First-principles data

Within DFT-r2SCAN, Zn3Cd5S6Te2 (R3m, rhombohedral) is found to have a unit-cell parameter a of 4.123 Å and a unit cell dimension c of 82.41 Å.

A (0001) slab of Fe-Co compound FeCo4 (≈8-Å-thick layer, film plane {111} in the underlying cubic frame) was studied in WC, where its DOS within ~0.2 eV of EF equals 1.073 states/eV per atom, its degree of spin polarisation around EF equals -70.09 % and its largest single-site spin moment (m_max) equals 2.642 μ_B.

A (001) slab of ZrCuGe (zirconium copper germanide) (P4/nmm, tetragonal) (13.3-Å-thick slab) was studied in DFT-r2SCAN, where its work function equals 3.03 eV.

Within DFT (LDA), the Fe-Zn compound FeZn2 (I4/mmm, tetragonal) is found to have a DOS within ~0.2 eV of EF of 0.404 states/eV per atom, a mean Fermi speed of 5.559 10⁵ m/s, a degree of spin polarisation around EF of -16.44 % and a largest single-site spin moment (m_max) of 2.448 μ_B.

Within DFT-HSE06, Ba2Au4Ga3Sb (barium gold gallium antimonide) (P-4m2, tetragonal) is found to have a DOS within ~0.4 eV of EF of 0.415 states/eV per atom.

A neutral Se interstitial in Cd2Zn4S5Se (Cm) (36-atom cell, from the pure elements) was studied in DFT (LDA) (remark: doubtful: it includes the strain energy of another functional's geometry), where its formation energy E_f equals 1.26 eV.

A neutral tin monovacancy (8-fold site) in Sn2HfSiO8 (I-4m2, tetragonal) (48-atom simulation cell) was studied in DFT-HSE06, where its computed E_LUMO − E_HOMO equals 2.160 eV, its total spin moment per cell equals 4 μ_B and its largest single-site spin moment (m_max) equals 0.422 μ_B.

Within DFT-PBEsol, a neutral platinum-on-titanium antisite (site 2 of 2) in Pt2Ti2Se7Te (Pm, monoclinic) (vs. pure elements, 24 atoms/cell) (remark: doubtful: it includes the strain energy of another functional's geometry) is found to have a formation energy E_f of 2.95 eV.

Within MACE-MPA-0 (machine-learned potential), the (110) surface of Ca2AuGa (Fm-3m) (5.1 Å film) is found to have a surface energy σ of 0.50 J/m².

Within HISS, a GaInNAs(11-20) slab (R3m, rhombohedral) (3.7-Å-thick slab) is found to have an electron affinity (EA) of 3.46 eV.

Within HLE17, Ni2Zr2TiHfSi6 (Cm, monoclinic) is found to have a DOS within ~0.4 eV of EF of 0.603 states/eV per atom.

Within MACE-MPA-0 (machine-learned potential), FeNiRh4S8 (F-43m) is found to have a polycrystalline shear wave velocity of 2.757 km s⁻¹ and a Debye temperature from elastic constants of 361.4 K.